DFT results

optB88-vdW predicts that CdGe2O5 (C2/c) (remark: doubtful: it includes the strain energy of another functional's geometry) has a formation enthalpy of -1.55 eV per atom.

HSE06 gives MgCa4O5 (I4/m) a formation enthalpy of -2.89 eV per atom.

RPA@r²SCAN predicts that NaGeSb (P3m1) has a formation enthalpy of -0.23 eV per atom.

r²SCAN-L predicts that ordered Ta₀.₇₅Nb₀.₂₅Cr₂ (P4̄m2) has a formation enthalpy of -0.05 eV per atom.

GGA-PBEsol predicts that SnSiC (Imm2) has a formation enthalpy of 0.59 eV per atom.

HSE06 gives Ru₄Cu₃NiP₄ (P4̄3m) a formation enthalpy of -0.40 eV per atom.

TM gives Sc₂SnSe₄ (Fd3̄m) (remark: doubtful: it includes the strain energy of another functional's geometry) a formation enthalpy of -1.29 eV per atom.

HSE06 predicts that Hg₆ZnS₂Se₅ (R3m) has a formation enthalpy of -0.36 eV per atom.

r²SCAN predicts that NaBaBi (P4/nmm) has a formation enthalpy of -0.95 eV per atom.

MS1 predicts that ZrCuPdAl (F-43m) (remark: doubtful: it includes the strain energy of another functional's geometry) has a formation enthalpy of -0.69 eV per atom.

MS0 gives MgCdGe₂P₄ (I4̄) a formation enthalpy of -0.26 eV per atom.

GGA-PBEsol predicts that Mg3Ni4Pd2Sb3 (Imm2) has a formation enthalpy of -0.35 eV per atom.

vdW-DF-C09 gives Sr₂LaTaO₆ (R3̄) (remark: doubtful: it includes the strain energy of another functional's geometry) a formation enthalpy of -3.42 eV per atom.

HSE06 predicts that Ag₄InSn₃Sb₄ (Pm) has a formation enthalpy of 0.10 eV per atom.

rVV10 gives In₂Sb₂S₃Te₃ (R3̄m) a formation enthalpy of -0.33 eV per atom.

r²SCAN+SOC predicts that BeZn₃Se₃Te (R3m) (remark: doubtful: it includes the strain energy of another functional's geometry) has a formation enthalpy of -0.71 eV per atom.